rSCAN gives PbNi$_{3}$SnS$_{2}$ (#166) ((0001) plane strained biaxially by +1.2%) a D(E) averaged from about 0.2 eV below to about 0.2 eV above E$_{F}$ of 0.493 states/eV per atom. DFT-PBEsol predicts that CoNi$_{4}$Cu$_{5}$ (#187) ((0001) plane strained biaxially by -0.75%) (remark: doubtful) has a D(E) averaged from about 0.2 eV below to about 0.2 eV above E$_{F}$ of 1.124 states/eV per atom, a total energy per atom referenced to zero strain of 2.201 meV per atom and a mean biaxial stress (tension positive) of -3.500 GPa. DFT (r2SCAN) gives hcp Al (#194) a D(E) averaged from about 0.2 eV below to about 0.2 eV above E$_{F}$ of 0.378 states/eV per atom. DFT-PBE predicts that NbVN$_{2}$ (#156) has a D(E) averaged from about 0.2 eV below to about 0.2 eV above E$_{F}$ of 0.560 states/eV per atom, a mean Fermi speed of 2.610 10⁵ m/s, a ħω_p (directional average) of 3.143 eV, a bare in-plane plasma frequency ω$_{p}$,ab of 3.122 eV, an ω$_{p}$ ∥ c of 3.184 eV and a mean ρ$_{0}$ × λ over crystal directions of 15.39 10⁻¹⁶ Ω m². PBE+D3(BJ) predicts that Ga2Se2Te (R3m) has a D(E) averaged from about 0.2 eV below to about 0.2 eV above E$_{F}$ of 0.286 states/eV per atom. PW91 predicts that alpha-Ta2C (P-3m1) (+2% biaxial strain in the (0001) plane, other dimensions held) has a D(E) averaged from about 0.2 eV below to about 0.2 eV above E$_{F}$ of 0.257 states/eV per atom, a mean Fermi speed of 3.952 10⁵ m/s, a total energy per atom referenced to zero strain of 20.81 meV per atom and a mean biaxial stress (tension positive) of 11.31 GPa. rSCAN predicts that PbCaNbSnO$_{6}$ (#216) has a D(E) averaged from about 0.2 eV below to about 0.2 eV above E$_{F}$ of 0.527 states/eV per atom. DFT (r2SCAN) gives Fe2Co2Pd (R3m) (remark: doubtful: two programs disagree under PBEsol) a D(E) averaged from about 0.2 eV below to about 0.2 eV above E$_{F}$ of 0.830 states/eV per atom and a spin polarisation near the Fermi level of -68.01 %. DFT-PBEsol predicts that Mn3InC (Pm-3m) (remark: doubtful) has a D(E) averaged from about 0.2 eV below to about 0.2 eV above E$_{F}$ of 0.904 states/eV per atom. LAK predicts that Nb (Im-3m) (at 8 GPa) has a D(E) averaged from about 0.2 eV below to about 0.2 eV above E$_{F}$ of 1.450 states/eV per atom and a mean Fermi speed of 5.768 10⁵ m/s. TPSS gives Sr$_{2}$TiNbO$_{6}$ (#123) a D(E) averaged from about 0.2 eV below to about 0.2 eV above E$_{F}$ of 0.189 states/eV per atom. DFT-PBE predicts that InGaPSb (#160) has a D(E) averaged from about 0.2 eV below to about 0.2 eV above E$_{F}$ of 0.157 states/eV per atom and a mean Fermi speed of 3.610 10⁵ m/s. DFT (r2SCAN) predicts that HfZrN$_{2}$ (#12) (-3.6% [010] uniaxial strain) has a D(E) averaged from about 0.2 eV below to about 0.2 eV above E$_{F}$ of 0.292 states/eV per atom. DFT (LDA) predicts that Sr$_{2}$BiNbO$_{6}$ (#123) has a D(E) averaged from about 0.2 eV below to about 0.2 eV above E$_{F}$ of 0.126 states/eV per atom. DFT (LDA) predicts that Pd6SiGe2 (P3) (+1.6% biaxial strain in the (0001) plane) has a D(E) averaged from about 0.2 eV below to about 0.2 eV above E$_{F}$ of 0.225 states/eV per atom. PW91 predicts that LiPt$_{6}$Pd (#123) (-2% [001] uniaxial strain) has a D(E) averaged from about 0.2 eV below to about 0.2 eV above E$_{F}$ of 1.048 states/eV per atom. DFT-PBEsol gives A15 Nb$_{3}$Bi (remark: doubtful) a D(E) averaged from about 0.2 eV below to about 0.2 eV above E$_{F}$ of 0.420 states/eV per atom. DFT-PBE predicts that a 2D sheet of NbS$_{2}$ has a D(E) averaged from about 0.2 eV below to about 0.2 eV above E$_{F}$ of 0.623 states/eV per atom. revPBE gives Cd$_{2}$Si$_{2}$As$_{3}$I$_{3}$ (#8) (using the Cd$_{2}$Si$_{2}$As$_{3}$Br$_{3}$ cell parameters) a D(E) averaged from about 0.2 eV below to about 0.2 eV above E$_{F}$ of 0.278 states/eV per atom. DFT (LDA) predicts that TiRhCoAl (#47) has a D(E) averaged from about 0.2 eV below to about 0.2 eV above E$_{F}$ of 0.867 states/eV per atom, a mean Fermi speed of 2.553 10⁵ m/s and a maximum local spin moment of 0.000 μ_B. DFT-PBE predicts that RuNiAl$_{2}$ (#123) has a D(E) averaged from about 0.2 eV below to about 0.2 eV above E$_{F}$ of 0.349 states/eV per atom and a mean Fermi speed of 5.346 10⁵ m/s. optB88-vdW gives ScIn2P2As (P-6m2) (at 3 GPa) a D(E) averaged from about 0.2 eV below to about 0.2 eV above E$_{F}$ of 0.194 states/eV per atom. r²SCAN+rVV10 gives beta-NiAl a D(E) averaged from about 0.2 eV below to about 0.2 eV above E$_{F}$ of 0.401 states/eV per atom and a mean Fermi speed of 7.178 10⁵ m/s. DFT-PBEsol gives InAuSb$_{2}$ (#156) (using the InGaSb$_{2}$ cell parameters) a D(E) averaged from about 0.2 eV below to about 0.2 eV above E$_{F}$ of 0.812 states/eV per atom and a mean Fermi speed of 4.491 10⁵ m/s. LAK predicts that VCoAg (#44) ((001) plane strained biaxially by +1.5%) (remark: doubtful) has a D(E) averaged from about 0.2 eV below to about 0.2 eV above E$_{F}$ of 0.878 states/eV per atom and a mean Fermi speed of 1.957 10⁵ m/s. PW91+SOC gives rock-salt LaTe (Fm-3m) a D(E) averaged from about 0.2 eV below to about 0.2 eV above E$_{F}$ of 0.743 states/eV per atom and a mean Fermi speed of 5.926 10⁵ m/s. DFT (r2SCAN) gives BiInSTe$_{2}$ (#160) a D(E) averaged from about 0.2 eV below to about 0.2 eV above E$_{F}$ of 0.171 states/eV per atom. r²SCAN+rVV10 predicts that Sb$_{2}$RhCoO$_{6}$ (#99) has a D(E) averaged from about 0.2 eV below to about 0.2 eV above E$_{F}$ of 0.238 states/eV per atom. DFT-PBEsol gives Re$_{2}$RuB$_{2}$ (#127) a D(E) averaged from about 0.2 eV below to about 0.2 eV above E$_{F}$ of 0.622 states/eV per atom. DFT (r2SCAN) gives Pb$_{5}$C$_{3}$Ge$_{2}$ (#156) (at 3 GPa) a D(E) averaged from about 0.2 eV below to about 0.2 eV above E$_{F}$ of 0.206 states/eV per atom. DFT-PBEsol gives C15 MgCu$_{2}$ a D(E) averaged from about 0.2 eV below to about 0.2 eV above E$_{F}$ of 0.408 states/eV per atom and a melting point of 1169 K. As measured, MgCu2 (Fd-3m) has a melting point of 1070 K. rSCAN predicts that PbSiGe$_{2}$ (#115) has a D(E) averaged from about 0.2 eV below to about 0.2 eV above E$_{F}$ of 0.054 states/eV per atom.